Calculated properties

Within harmonic transition-state theory on r²SCAN+rVV10//rev-vdW-DF2, the Ta(NH)I3*-to-Ta(HI)NI2* step on an ε-TaN(10-11) slab terminated by N atoms (remark: the same calculation in rev-vdW-DF2 missed its lab check on barriers; a pose with a barely broken bond is lower; the path's real top is probably higher; only an estimate, as no saddle converged) is found to have a log10 of the forward rate constant in s⁻¹ (200 °C) of 6.5, a log10 of the forward rate constant in s⁻¹ (300 °C) of 7.8 and a log10 of the forward rate constant in s⁻¹ (400 °C) of 8.6.